Relaxed structures from a DFT study of Au on Ga's site at the As core of the perfect 60° dislocation in GaAs (F-43m)

They can include metastable forms and reference structures, such as a clean host or a free molecule. Learned potentials proposed many of the starting structures, and made any amorphous part.

The defect in the dipole's cell (As288AuGa287, charge +2, net moment 0.6 μB), relaxed in r2SCAN:
576
Lattice="18.9511 -19.7375 -0.8986 22.6495 19.7375 0.508 0 0 16.0337" pbc="T T T"
As 24.812 -0.422 -0.201
As 23.007 -3.693 0.034
Ga 18.336 -2.867 0.022
Ga 25.317 -2.858 0.036
As 16.096 -3.74 0.109
As 20.662 -16.862 0.191
Ga 23.045 -16.037 0.173
As 23.197 -13.559 0.234
Ga 20.929 -9.443 0.228
As 20.87 -6.98 0.174
As 27.955 -6.896 0.229
Ga 16.266 -6.189 0.226
Ga 23.176 -6.156 0.159
As 30.336 -3.421 0.203
Ga 16.131 -16.045 0.25
As 16.285 -13.592 0.311
Ga 18.585 -12.74 0.258
Ga 25.544 -12.72 0.281
As 18.626 -10.28 0.265
As 25.602 -10.238 0.256
Ga 27.95 -9.409 0.3
Ga 30.3 -5.974 0.289
Ga 14.074 -9.503 0.368
As 14.018 -7.08 0.371
Ga 11.665 -3.076 0.415
As 11.783 -10.291 0.479
Ga 32.879 -2.735 0.496
As 11.191 -0.721 0.491
Ga 9.459 -6.361 0.575
As 40.456 -0.438 0.638
As 7.156 -7.053 0.694
As 9.455 -3.968 0.673
As 33.51 -0.318 0.732
Ga 35.92 0.437 0.682
Ga 5.19 -2.852 0.829
As 36.469 2.858 0.823
Ga 34.445 7.038 0.939
As 5.747 -0.432 1.013
Ga 1.24 0.433 0.995
Ga 32.142 3.963 0.997
As 32.132 6.351 1.046
Ga 8.158 0.395 1.05
As 29.906 3.104 1.139
Ga 29.812 10.276 1.142
As 8.834 2.793 1.166
Ga 27.563 7.072 1.233
As 27.521 9.493 1.244
Ga 11.358 3.495 1.319
As 11.317 6.037 1.288
As 13.659 9.466 1.296
Ga 22.976 10.287 1.344
Ga 25.335 13.594 1.315
Ga 25.445 3.747 1.423
As 18.408 6.166 1.43
As 25.312 6.191 1.355
Ga 13.655 6.95 1.355
Ga 20.715 6.992 1.415
As 20.672 9.452 1.379
Ga 16.006 10.285 1.36
As 23.032 12.743 1.367
As 16.067 12.771 1.359
Ga 18.428 13.563 1.391
As 18.63 16.026 1.447
As 25.518 16.046 1.387
Ga 21.007 16.865 1.44
As 16.254 2.853 1.509
As 23.207 2.867 1.525
Ga 18.557 3.703 1.524
As 14.454 -0.515 1.664
Ga 16.684 0.409 1.734
As 21.349 -0.427 1.794
As 28.267 -0.351 1.793
Ga 23.611 0.43 1.763
As 19.514 -3.705 2.047
Ga 21.791 -2.868 2.011
As 26.598 -3.642 2.084
Ga 14.933 -2.917 2.099
Ga 28.947 -2.761 2.137
Ga 30.27 0.901 2.074
As 17.212 -16.888 2.242
Ga 19.547 -16.025 2.201
Ga 22.042 -12.731 2.235
As 22.092 -10.261 2.234
Ga 24.416 -9.428 2.245
As 17.419 -7.005 2.231
As 24.381 -6.955 2.182
Ga 19.698 -6.163 2.171
Ga 26.711 -6.12 2.208
As 19.714 -13.563 2.255
Ga 15.191 -12.75 2.327
As 29.116 -10.301 2.32
Ga 17.487 -9.458 2.272
As 31.475 -6.875 2.322
As 15.211 -10.318 2.352
Ga 12.878 -6.308 2.394
As 12.77 -3.9 2.384
Ga 10.635 -9.533 2.504
As 10.608 -7.13 2.547
Ga 33.855 -6.116 2.459
As 34.019 -3.634 2.505
Ga 36.458 -2.863 2.558
Ga 6.069 -6.211 2.723
Ga 8.455 -3.087 2.732
As 36.986 -0.434 2.672
Ga 39.372 0.414 2.65
As 6.158 -3.778 2.817
Ga 32.577 0.724 2.777
Ga 35.469 3.776 2.842
As 35.547 6.197 2.916
As 2.286 -0.415 3.013
Ga 4.661 0.442 3.014
As 33.177 3.079 2.969
As 9.064 -0.723 3.077
As 5.206 2.871 3.097
Ga 30.998 7.105 3.073
As 30.963 9.506 3.123
Ga 7.641 3.645 3.158
Ga 28.763 3.898 3.161
As 7.755 6.135 3.184
As 28.718 6.305 3.219
Ga 10.133 6.909 3.268
As 24.111 9.457 3.341
Ga 12.486 10.333 3.279
Ga 26.392 10.303 3.264
As 26.423 12.74 3.305
As 12.659 2.721 3.37
As 26.596 2.915 3.432
As 14.875 6.135 3.384
As 21.88 6.164 3.424
Ga 17.205 6.976 3.418
Ga 24.16 7.009 3.363
As 17.178 9.451 3.373
Ga 19.508 10.269 3.382
As 19.572 12.733 3.393
Ga 21.9 13.566 3.378
As 22.1 16.025 3.439
Ga 24.434 16.89 3.401
Ga 13.137 0.263 3.547
Ga 14.983 3.653 3.467
Ga 22.037 3.709 3.514
As 19.759 2.866 3.553
Ga 27.039 0.501 3.746
As 17.874 -0.435 3.788
As 24.814 -0.424 3.807
Ga 20.143 0.422 3.764
As 23.006 -3.693 4.045
Ga 18.336 -2.87 4.032
Ga 25.316 -2.859 4.045
As 16.097 -3.741 4.117
As 20.647 -16.857 4.205
Ga 23.019 -16.015 4.201
As 23.188 -13.548 4.246
Ga 20.928 -9.449 4.237
As 20.869 -6.984 4.184
As 27.954 -6.907 4.234
Ga 16.269 -6.191 4.237
Ga 23.174 -6.156 4.169
As 30.336 -3.427 4.209
Ga 16.132 -16.046 4.26
As 16.283 -13.592 4.323
Ga 18.584 -12.742 4.267
Ga 25.546 -12.745 4.276
As 18.624 -10.282 4.274
As 25.602 -10.256 4.256
Ga 27.949 -9.424 4.302
Ga 30.298 -5.981 4.295
Ga 14.083 -9.527 4.37
As 14.032 -7.11 4.364
Ga 11.644 -3.059 4.379
As 11.123 -0.69 4.441
As 11.795 -10.324 4.472
Ga 32.88 -2.737 4.502
Ga 9.464 -6.404 4.579
As 7.153 -7.07 4.7
As 9.467 -4.017 4.678
As 40.438 -0.437 4.653
As 33.512 -0.319 4.737
Ga 35.924 0.44 4.687
Ga 5.149 -2.865 4.838
As 36.468 2.863 4.831
Ga 34.45 7.011 4.939
As 5.677 -0.442 5.047
Ga 8.08 0.338 5.013
Ga 1.208 0.443 5.025
Ga 32.141 3.956 5.003
As 29.905 3.097 5.145
As 32.133 6.342 5.053
Ga 29.81 10.26 5.149
As 8.798 2.742 5.172
Ga 27.561 7.065 5.24
Ga 11.322 3.455 5.315
As 11.307 6.007 5.299
As 13.653 9.451 5.304
As 27.518 9.485 5.251
Ga 25.324 13.583 5.324
Ga 25.445 3.742 5.43
As 18.398 6.155 5.436
As 25.31 6.185 5.363
Ga 13.646 6.931 5.363
Ga 20.706 6.984 5.422
As 20.664 9.445 5.386
Ga 16 10.276 5.369
Ga 22.968 10.28 5.352
As 23.021 12.737 5.374
As 16.063 12.763 5.368
Ga 18.424 13.558 5.401
As 25.489 16.037 5.397
As 16.237 2.84 5.516
As 23.207 2.863 5.531
Ga 18.548 3.691 5.532
As 18.625 16.022 5.458
Ga 21.001 16.863 5.455
As 14.367 -0.529 5.718
Ga 16.633 0.393 5.747
As 21.353 -0.431 5.798
As 28.267 -0.355 5.801
Ga 23.614 0.427 5.769
Ga 21.789 -2.871 6.022
As 19.51 -3.708 6.059
As 26.599 -3.646 6.09
Ga 14.941 -2.923 6.111
Ga 28.948 -2.765 6.143
Ga 30.272 0.894 6.079
Ga 19.543 -16.023 6.222
As 22.092 -10.263 6.245
Ga 24.418 -9.436 6.247
As 17.417 -7.008 6.243
As 24.383 -6.961 6.186
Ga 19.697 -6.165 6.181
Ga 26.712 -6.124 6.212
As 17.208 -16.888 6.255
As 19.713 -13.562 6.267
Ga 15.188 -12.749 6.341
Ga 22.041 -12.731 6.255
As 29.114 -10.305 6.326
Ga 17.484 -9.46 6.284
As 31.474 -6.878 6.329
As 12.79 -3.946 6.314
As 15.207 -10.315 6.371
Ga 12.885 -6.356 6.374
Ga 10.646 -9.595 6.496
As 10.628 -7.207 6.523
Ga 33.853 -6.118 6.467
As 34.016 -3.634 6.513
Ga 36.453 -2.863 6.567
Ga 6.054 -6.247 6.726
Ga 8.4 -3.185 6.703
As 36.978 -0.433 6.682
Ga 39.361 0.416 6.668
As 6.106 -3.815 6.818
Ga 32.579 0.723 6.784
Ga 35.468 3.779 6.855
As 35.544 6.201 6.935
As 2.263 -0.412 7.034
As 33.176 3.079 6.978
As 8.833 -0.781 7.074
Ga 4.627 0.454 7.052
As 5.188 2.878 7.111
Ga 30.994 7.09 7.08
As 30.961 9.488 7.129
Ga 7.62 3.645 7.155
Ga 28.762 3.889 7.168
As 7.75 6.132 7.189
As 28.714 6.295 7.226
Ga 10.128 6.905 7.273
As 24.103 9.45 7.348
Ga 12.484 10.33 7.285
Ga 26.383 10.289 7.269
As 26.407 12.724 7.313
As 12.634 2.734 7.41
As 26.594 2.91 7.44
As 14.868 6.128 7.396
As 21.877 6.16 7.43
Ga 17.204 6.97 7.428
Ga 24.157 7.002 7.37
As 17.175 9.446 7.382
Ga 19.506 10.265 7.391
As 19.57 12.731 7.403
Ga 21.899 13.564 7.39
Ga 24.431 16.888 7.424
Ga 14.992 3.646 7.485
Ga 22.038 3.706 7.519
As 22.098 16.023 7.453
As 19.761 2.864 7.558
Ga 13.19 0.334 7.69
As 17.881 -0.437 7.779
As 24.815 -0.428 7.814
Ga 20.15 0.42 7.761
Ga 27.039 0.497 7.753
Ga 18.332 -2.871 8.044
As 16.089 -3.744 8.131
As 23.009 -3.698 8.052
Ga 25.318 -2.863 8.052
As 20.65 -16.859 8.221
Ga 23.029 -16.028 8.242
Ga 20.928 -9.447 8.247
As 20.87 -6.985 8.192
As 27.955 -6.901 8.239
Ga 16.262 -6.196 8.247
Ga 23.177 -6.161 8.175
As 30.336 -3.424 8.217
As 11.016 -0.921 8.171
Ga 16.13 -16.046 8.273
As 16.283 -13.592 8.334
As 23.191 -13.556 8.261
Ga 18.584 -12.742 8.279
Ga 25.546 -12.739 8.287
As 18.625 -10.283 8.284
As 25.603 -10.251 8.262
Ga 27.949 -9.416 8.306
Ga 30.299 -5.977 8.301
Ga 11.632 -3.291 8.319
Ga 14.073 -9.512 8.387
As 14.016 -7.089 8.385
As 11.785 -10.308 8.505
Ga 9.464 -6.557 8.55
Ga 32.88 -2.736 8.511
As 9.452 -4.195 8.583
As 7.133 -7.109 8.703
As 40.431 -0.438 8.666
As 33.51 -0.318 8.747
Ga 35.921 0.44 8.699
As 36.467 2.863 8.842
Ga 5.168 -2.869 8.86
Ga 32.142 3.958 9.014
Ga 34.447 7.024 8.962
As 5.631 -0.425 9.087
Ga 1.2 0.442 9.054
Ga 7.969 0.427 9.062
As 32.132 6.345 9.065
As 8.783 2.781 9.185
As 29.905 3.1 9.157
Ga 27.555 7.051 9.249
Ga 29.795 10.228 9.156
As 11.305 6.031 9.315
As 13.655 9.459 9.312
As 27.504 9.467 9.257
Ga 25.329 13.588 9.336
Ga 11.34 3.494 9.371
Ga 25.442 3.737 9.438
As 18.407 6.162 9.444
As 25.304 6.178 9.371
Ga 13.653 6.941 9.379
Ga 20.714 6.989 9.43
As 20.669 9.449 9.395
Ga 16.003 10.28 9.378
Ga 22.974 10.283 9.361
As 23.027 12.739 9.385
As 16.063 12.766 9.375
Ga 18.424 13.56 9.41
As 25.499 16.042 9.416
As 16.256 2.853 9.529
As 23.204 2.86 9.539
Ga 18.564 3.701 9.539
As 18.622 16.023 9.466
Ga 20.995 16.863 9.467
As 14.418 -0.509 9.735
Ga 16.678 0.409 9.738
As 21.353 -0.433 9.802
As 28.268 -0.354 9.81
Ga 23.614 0.424 9.775
Ga 21.791 -2.873 10.027
As 19.512 -3.709 10.065
As 26.6 -3.645 10.099
Ga 14.919 -2.933 10.116
Ga 30.271 0.898 10.09
Ga 19.545 -16.024 10.236
As 17.417 -7.01 10.25
As 24.385 -6.961 10.195
Ga 19.697 -6.166 10.188
Ga 26.713 -6.122 10.22
Ga 28.948 -2.763 10.152
As 17.209 -16.888 10.266
As 19.715 -13.563 10.277
Ga 22.043 -12.727 10.264
As 22.093 -10.26 10.254
As 29.117 -10.279 10.332
Ga 17.485 -9.461 10.292
Ga 24.42 -9.435 10.257
As 31.477 -6.865 10.337
As 9.678 -0.932 10.269
Ga 15.187 -12.745 10.351
As 15.205 -10.311 10.379
Ga 12.866 -6.316 10.401
As 12.74 -3.894 10.378
Ga 10.637 -9.552 10.538
Ga 33.858 -6.11 10.475
As 34.018 -3.629 10.522
As 10.603 -7.151 10.58
Ga 8.559 -3.185 10.579
Ga 36.456 -2.86 10.579
Ga 6.091 -6.187 10.725
As 36.978 -0.431 10.694
Ga 39.361 0.416 10.683
As 6.213 -3.748 10.82
Ga 32.577 0.724 10.795
Ga 35.467 3.779 10.866
As 35.544 6.201 10.948
As 2.269 -0.416 11.046
As 33.175 3.079 10.989
As 5.207 2.844 11.14
Ga 30.996 7.099 11.093
As 30.96 9.499 11.143
Ga 4.664 0.384 11.181
Ga 7.623 3.66 11.185
Ga 28.763 3.894 11.179
As 7.756 6.153 11.199
As 28.716 6.301 11.237
Ga 10.135 6.942 11.291
Ga 12.491 10.348 11.293
Ga 26.399 10.309 11.277
As 26.441 12.748 11.316
As 12.672 2.793 11.436
As 26.595 2.913 11.449
As 14.891 6.159 11.406
As 21.883 6.167 11.44
Ga 17.22 6.988 11.434
Ga 24.163 7.012 11.379
As 17.185 9.462 11.391
As 24.116 9.462 11.358
Ga 19.514 10.273 11.399
As 19.574 12.737 11.411
Ga 21.902 13.567 11.398
Ga 24.426 16.893 11.437
Ga 15.012 3.681 11.492
Ga 22.043 3.712 11.529
As 22.097 16.024 11.46
As 19.765 2.869 11.569
Ga 13.245 0.38 11.671
As 17.888 -0.431 11.788
As 24.815 -0.426 11.822
Ga 20.156 0.424 11.766
Ga 27.039 0.5 11.762
Ga 18.331 -2.868 12.044
As 16.089 -3.745 12.129
As 23.008 -3.696 12.06
Ga 25.318 -2.861 12.06
As 11.179 -0.798 12.148
As 20.66 -16.862 12.229
Ga 23.041 -16.016 12.237
As 20.871 -6.983 12.2
Ga 23.178 -6.159 12.183
As 30.336 -3.421 12.227
Ga 16.129 -16.044 12.281
As 16.284 -13.59 12.342
As 23.194 -13.547 12.269
Ga 18.585 -12.74 12.287
Ga 25.549 -12.733 12.3
As 18.626 -10.282 12.292
As 25.605 -10.246 12.273
Ga 20.929 -9.446 12.255
Ga 27.951 -9.41 12.32
As 27.956 -6.897 12.251
Ga 16.263 -6.196 12.252
Ga 30.3 -5.974 12.312
Ga 14.072 -9.503 12.394
As 14.012 -7.079 12.394
Ga 11.641 -3.18 12.444
As 11.787 -10.304 12.52
Ga 32.879 -2.735 12.52
Ga 9.445 -6.365 12.595
As 7.146 -7.054 12.716
As 9.414 -3.958 12.679
As 40.438 -0.435 12.679
Ga 35.919 0.44 12.709
Ga 5.148 -2.789 12.84
As 33.509 -0.317 12.757
As 36.467 2.862 12.852
As 5.966 -0.518 12.988
Ga 32.141 3.96 13.024
Ga 34.446 7.027 12.972
Ga 1.213 0.433 13.064
As 32.132 6.348 13.075
Au 9.586 0.762 13.171
As 8.919 3.068 13.226
As 29.905 3.103 13.167
Ga 29.81 10.273 13.165
As 11.37 6.153 13.321
Ga 27.562 7.072 13.257
As 13.68 9.509 13.321
As 27.52 9.493 13.268
Ga 25.334 13.582 13.337
Ga 11.383 3.658 13.376
Ga 25.446 3.746 13.447
As 25.312 6.191 13.38
Ga 13.697 7.012 13.388
Ga 20.716 6.993 13.44
As 20.671 9.452 13.404
Ga 16.023 10.309 13.387
Ga 22.975 10.284 13.369
As 23.031 12.737 13.39
As 16.075 12.787 13.385
Ga 18.435 13.571 13.419
As 25.517 16.022 13.403
As 16.26 2.863 13.539
As 23.209 2.867 13.549
Ga 18.565 3.708 13.55
As 18.41 6.169 13.455
As 18.63 16.031 13.476
Ga 21.004 16.868 13.477
As 14.459 -0.501 13.717
As 21.355 -0.427 13.811
As 28.266 -0.351 13.82
Ga 16.697 0.422 13.757
Ga 23.616 0.429 13.784
Ga 21.789 -2.869 14.034
As 19.51 -3.705 14.07
As 26.599 -3.642 14.109
Ga 14.94 -2.92 14.118
Ga 30.269 0.9 14.102
Ga 19.546 -16.022 14.233
As 24.384 -6.958 14.205
Ga 19.696 -6.163 14.195
Ga 26.713 -6.12 14.232
Ga 28.948 -2.761 14.162
As 17.21 -16.888 14.271
As 19.716 -13.561 14.283
Ga 22.044 -12.725 14.271
As 22.094 -10.257 14.263
As 29.119 -10.27 14.35
Ga 17.485 -9.458 14.299
Ga 24.42 -9.432 14.268
As 17.417 -7.007 14.257
As 31.478 -6.862 14.349
Ga 15.187 -12.742 14.356
As 15.206 -10.307 14.385
Ga 12.875 -6.305 14.417
As 12.776 -3.889 14.427
Ga 10.632 -9.517 14.533
Ga 33.859 -6.108 14.486
As 34.018 -3.628 14.532
As 10.6 -7.11 14.575
Ga 36.456 -2.86 14.586
Ga 6.078 -6.19 14.749
Ga 8.447 -3.027 14.738
As 36.979 -0.432 14.702
Ga 39.36 0.416 14.688
As 6.156 -3.756 14.816
Ga 32.576 0.724 14.804
Ga 4.789 0.364 14.93
Ga 35.467 3.78 14.874
As 2.346 -0.421 15.03
As 33.176 3.079 14.997
As 35.545 6.202 14.955
As 5.243 2.84 15.109
Ga 30.997 7.111 15.099
As 30.962 9.514 15.149
As 9.187 -0.691 15.157
Ga 7.643 3.708 15.219
Ga 28.763 3.902 15.187
As 7.758 6.185 15.226
As 28.718 6.309 15.245
Ga 10.14 6.952 15.303
Ga 26.397 10.311 15.289
Ga 12.493 10.353 15.307
As 26.432 12.747 15.33
As 12.669 2.756 15.395
As 14.889 6.152 15.412
As 21.884 6.169 15.449
Ga 17.215 6.987 15.447
Ga 24.164 7.013 15.388
As 17.186 9.462 15.399
As 24.116 9.462 15.366
Ga 19.515 10.275 15.409
As 19.58 12.739 15.419
Ga 21.909 13.571 15.404
Ga 24.458 16.896 15.422
As 26.597 2.918 15.458
Ga 14.992 3.666 15.502
Ga 22.042 3.714 15.538
As 22.118 16.027 15.464
Ga 13.153 0.288 15.603
As 19.766 2.871 15.579
As 17.898 -0.428 15.803
Ga 20.161 0.426 15.78
Ga 27.037 0.503 15.772
